[HISS] Ga vacancy near the pseudomorphic Al0.25Ga0.75N/GaN(0001) interface, depth 3.6 Å in GaN, interface 1 = Ga-polar (0001) GaN meeting Al0.25Ga0.75N, 4 N nearest neighbours (remark: one site in one model; the defect moves or rebonds away from this site; includes a wider rearrangement of the stack; the same calculation in HSE06 missed its lab check): effective U for charge state +3 = 1.22 eV
[HSE06] Sb on Si's site near the interface of SiO2 on Si0.75Ge0.25(001) strained to Si, at a depth of 1.7 Å in amorphous SiO2 from interface 1, 4-fold coordinated by O (remark: one site in one model; includes a wider rearrangement of the stack; this method missed its lab check): effective U for charge state 0 = 0.62 eV
[HISS] O-vacancy defect near the interface between Al2SiO5 and GaN(0001), at 2.5 Å from interface 2 into amorphous Al2SiO5 (GaN (000-1), N face, against Al2SiO5), site bonded to 1 Al plus 1 Si (remark: one site in one model; a nearby site is lower; a lower state of another sort isn't counted; not converged with the cell's size; a lower structure may be missing; the same calculation in HSE06 missed its lab check): effective U for charge state +1 = -0.41 eV
[HISS] Ge on Hf's site near the interface of monoclinic HfO2(001) on amorphous SiO2, interface 2, 0.5 Å deep in monoclinic HfO2, 7 bonds to O (remark: one site in one model; the same calculation in HSE06 missed its lab check): effective U for charge state -1 = -0.89 eV
[HSE06] O_i near the a-SiO2/a-InGaZnO4 interface, 4.7 Å into amorphous InGaZnO4 from interface 1, bonded to 1 Ga + 1 In + 1 O at charge +2 and to 2 Ga + 2 In at charge -2 (remark: one site in one model; includes a wider rearrangement of the stack; the defect moves or rebonds away from this site; not converged with the cell's size; this method missed its lab check): effective U for charge state -1 = -1.26 eV
[HISS] one Si atom replacing C in the vicinity of the SiO2/4H-SiC(11-20) interface, 4H-SiC side of interface 1, depth 0.5 Å, site with 4 Si neighbors (remark: one site in one model; includes a wider rearrangement of the stack; involves a charge that breaks a bond of the interface's own; the same calculation in HSE06 missed its lab check): effective U for charge state +1 = -0.59 eV, effective U for charge state 0 = 3.03 eV, effective U for charge state -1 = -0.51 eV
[r²SCAN] an O vacancy near the interface of Al2O3 on In-terminated InP(001), 0.1 Å into the amorphous Al2O3 from interface 1, the upper cation-terminated (001) face of InP against Al2O3, at a site bonded to 1 Al + 2 In (remark: one site in one model; includes a wider rearrangement of the stack; not converged with the cell's size; a lower structure may be missing; the same calculation in HSE06 missed its lab check): effective U for charge state +1 = -0.20 eV
[HSE06] O vacancy near the interface of HfO2/SiO2 on the Si(001) substrate, depth 0.1 Å into a-HfO2 from the second SiO2–HfO2 interface (interface 3), mixed 2 Hf + 1 Si coordination (remark: one site in one model; a lower structure may be missing; this method missed its lab check): effective U for charge state +1 = -2.08 eV
[r²SCAN] O vacancy in the vicinity of the a-SiO2/a-Y2O3 interface, at a depth of 1.7 Å in amorphous Y2O3 from interface 1, 4-fold coordinated by Y (remark: one site in one model; not converged with the cell's size; a lower structure may be missing; the same calculation in HSE06 missed its lab check): effective U for charge state +1 = -0.28 eV
[HISS] H interstitial near the m-ZrO2(001)/a-SiO2 interface, 0.1 Å inside a-SiO2 from interface 1, coordinated by 1 O (q = +1) or by 1 Si and 1 Zr (q = -1) (remark: one site in one model; the H stays a proton, with its electrons on the stack's own atoms; a charge may be bound only by the small cell; the same calculation in HSE06 missed its lab check): effective U for charge state 0 = -1.60 eV
[HSE06] oxygen vacancy (V_O) in the vicinity of the GeO2/Ge(111) interface, at a depth of 0.6 Å in amorphous GeO2 from interface 1, 2-fold coordinated by Ge (remark: one site in one model; not converged with the cell's size; this method missed its lab check): effective U for charge state +1 = -0.93 eV
[TASK] near-interface V_Ga for SiO2 on polar-face GaN, depth 6.0 Å in GaN, interface 1 = Ga-polar (0001) GaN meeting SiO2, 4 N nearest neighbours (remark: one site in one model; not converged with the cell's size; an unsure charge correction; the same calculation in HSE06 missed its lab check): effective U for charge state -1 = 0.15 eV, effective U for charge state -2 = 0.61 eV
[HISS] Ga vacancy near the interface of Al2O3 on the Ga-terminated surface of GaAs(001), site 6.1 Å inside GaAs from interface 1, where the upper (001) face of GaAs, terminated by cations, meets Al2O3, with 4 As nearest neighbours (remark: one site in one model; not converged with the cell's size; a broken-symmetry spin state; the same calculation in HSE06 missed its lab check): effective U for charge state -2 = 0.47 eV
[r²SCAN] N substituting for O near the a-HfO2/a-InGa3Zn2O8 interface, z = 1.5 Å into a-InGa3Zn2O8 (z = 0 at interface 1), bonding neighbors: 2 Ga, 1 Hf (remark: one site in one model; a nearby site is lower; a lower state of another sort isn't counted; includes a wider rearrangement of the stack; not converged with the cell's size; an unsure charge correction; its depth differs with its charge; the same calculation in HSE06 missed its lab check): effective U for charge state +4 = 0.32 eV, effective U for charge state +3 = 0.21 eV
[TASK] O vacancy in the vicinity of the a-Al2O3/a-HfO2 interface, at a depth of 1.9 Å in amorphous Al2O3 from interface 1, 3-fold coordinated by Al (remark: one site in one model; not converged with the cell's size; a lower structure may be missing; the same calculation in HSE06 missed its lab check): effective U for charge state +1 = -0.58 eV
[TASK] H interstitial near the interface of a-SiO2 and the (010) face of β-phase Ga2O3, z = 1.6 Å into a-SiO2 (z = 0 at interface 2), nearest bonded atoms 1 O at q = +1 and 1 Ga at q = -1 (remark: one site in one model; includes a wider rearrangement of the stack; the H stays a proton, with its electrons on the stack's own atoms; its depth differs with its charge; the same calculation in HSE06 missed its lab check): effective U for charge state 0 = -1.82 eV
[HISS] interstitial O in amorphous Ga-Zn oxide (Ga:Zn = 2:1), at a site where it rests at charge 0 as a peroxide ion, with O bonded to Ga at 1.96 Å, Zn at 2.02 Å, and O bonded to Zn at 1.98 Å, Ga at 1.98 Å (remark: a learned potential made the glass; not checked against measurements, and a related check on crystals missed; a single hole may be bound too weakly; one site in one model; includes a lasting rearrangement of the glass): effective correlation energy U = -1.38 eV
[TASK] an In vacancy near the interface of HfO2 on In-terminated InAs(001), 3.5 Å into the InAs from interface 2, the lower cation-terminated (001) face of InAs against HfO2, at a site bonded to 4 As (remark: one site in one model; the defect moves or rebonds away from this site; not converged with the cell's size; the same calculation in HSE06 missed its lab check): effective U for charge state 0 = -1.14 eV
[r²SCAN] As vacancy near the heterointerface of In0.5Ga0.5P grown pseudomorphically on GaAs(001), interface 1, 2.1 Å into GaAs, 4×Ga coordination (remark: one site in one model; the same calculation in HSE06 missed its lab check): effective U for charge state +2 = -0.24 eV, effective U for charge state +1 = 0.92 eV, effective U for charge state 0 = -0.01 eV
[HSE06] O vacancy in the vicinity of the a-SiO2/a-La2O3 interface, at a depth of 3.1 Å in amorphous La2O3 from interface 1, 4-fold coordinated by La (remark: one site in one model; a lower structure may be missing; this method missed its lab check): effective U for charge state +1 = 0.33 eV
[TASK] H atom in an interstitial position near the boundary between orthorhombic Hf0.5Zr0.5O2(100) and amorphous Al2O3, orthorhombic Hf0.5Zr0.5O2, 6.5 Å from interface 1, O CN = 1 at q = +1, Hf CN = 1 and Zr CN = 1 at q = -1 (remark: one site in one model; the H stays a proton, with its electrons on the stack's own atoms; its depth differs with its charge; the same calculation in HSE06 missed its lab check): effective U for charge state 0 = -2.99 eV
[HISS] interstitial O near the interface of amorphous HfO2 on amorphous In3GaZn2O8, 5.1 Å into the amorphous HfO2 from interface 1, bonded to 3 Hf + 1 O at charge +2, bonded to 3 Hf at charge -2 (remark: one site in one model; the defect moves or rebonds away from this site; a charge may be bound only by the small cell; the same calculation in HSE06 missed its lab check): effective U for charge state +1 = -0.35 eV
[HISS] Al vacancy near the heterointerface of Al0.5Ga0.5N grown pseudomorphically on GaN(0001), d = 6.0 Å into Al0.5Ga0.5N from interface 2, (000-1) N-face of GaN abutting Al0.5Ga0.5N, NN: 4 N (remark: one site in one model; the defect moves or rebonds away from this site; a broken-symmetry spin state; the same calculation in HSE06 missed its lab check): effective U for charge state +1 = 0.87 eV
[r²SCAN] interstitial O near the interface of amorphous Al2O3 on amorphous InGaZn4O7, 5.1 Å into the amorphous Al2O3 from interface 1, bonded to 3 Al at charge 0, bonded to 3 Al at charge -2 (remark: one site in one model; the defect moves or rebonds away from this site; not converged with the cell's size; the same calculation in HSE06 missed its lab check): effective U for charge state -1 = 0.53 eV